Crystal	System	Functional	Remark	Result
HCOOH(ad) → CHOH(ad) + O(ad) on EtCp/Ru(0001) (EtCp precoverage 1.3 × 10¹⁴ cm⁻²)	1.59 nm² surface supercell	RPBE//rev-vdW-DF2	an adsorbed state may be short-lived	reverse E_a relative to isolated adsorbed products 1.10 eV
dissociation of adsorbed CH3 into adsorbed CH2 and H on Mo(110) with 7.1 preadsorbed CH3 per nm²	1.12 nm² surface supercell	r²SCAN+rVV10//rev-vdW-DF2	the same calculation in rev-vdW-DF2 missed its lab check on clean surfaces' barriers; the layer rearranges into a higher form than its reference, and a lower one may exist	reverse E_a relative to isolated adsorbed products 1.09 eV
Si2Cl6* dissociation into SiCl2SiCl3* and Cl* on Si-terminated CoSi2(111) with 2.7 preadsorbed Co atoms per nm²	1.12 nm² surface supercell	optB88-vdW//rev-vdW-DF2	the same calculation in rev-vdW-DF2 missed its lab check on clean surfaces' barriers; an adsorbate has partly split; DFT didn't follow the whole path; the saddle is mainly another motion than the bond's breaking	reverse E_a relative to isolated adsorbed products 1.66 eV
reaction SiH4* → SiH3* + H* on Si-terminated tetragonal MoSi2(112) precovered with 4.0 N(CH3)2 per nm²	1.24 nm² surface supercell	r²SCAN+rVV10//rev-vdW-DF2	the same calculation in rev-vdW-DF2 missed its lab check on clean surfaces' barriers; an adsorbed state may be short-lived; the saddle has no imaginary mode on a rigid slab	reverse E_a relative to isolated adsorbed products 1.34 eV
surface reaction HCOOH_ads → COOH_ads + H_ads on Rh(111) with 3.0 × 10¹⁴ cm⁻² of preadsorbed CH2CHCH2	1.01 nm² surface supercell	RPBE//rev-vdW-DF2	-	reverse E_a relative to isolated adsorbed products 1.06 eV
*CO2 → *CO + *O on Ir(111) predosed with oxygen to 5.8 atoms nm⁻²	1.03 nm² surface supercell	RPBE//rev-vdW-DF2	the barrier may be too high, as the path starts above the reactants' lowest state	reverse E_a relative to isolated adsorbed products 1.15 eV; transition-state energy referenced to the vapour-phase reactant 1.51 eV; change in transition-state energy from the clean surface, with both energies relative to the gas 0.42 eV
reaction Al(Me-amd)* → Al* + Me-amd* on Al-terminated θ-CuAl2(001) precovered with 10.9 Al per nm²	1.46 nm² cell, Me-amd: N,N'-dimethylacetamidinate	r²SCAN+rVV10//rev-vdW-DF2	the same calculation in rev-vdW-DF2 missed its lab check on clean surfaces' barriers; an adsorbed state may be short-lived; the saddle has no imaginary mode on a rigid slab; the surface itself rearranges	reverse E_a relative to isolated adsorbed products 0.66 eV
reaction Si3H8* → SiH3SiH2* + SiH3* on Si-terminated C54-TiSi2(111) precovered with 10.3 Cl per nm²	1.36 nm² surface supercell	RPBE//rev-vdW-DF2	the surface itself rearranges; the layer rearranges into a higher form than its reference, and a lower one may exist; the layer rearranges into a lower form than its reference; the layer has a lower arrangement that the search missed; the saddle has no imaginary mode on a rigid slab; counts from the reactant's rearranged layer; the top may be too high, as its layer is in a higher form than the reactant's; may include a further rebuilding of the surface	reverse E_a relative to isolated adsorbed products 1.84 eV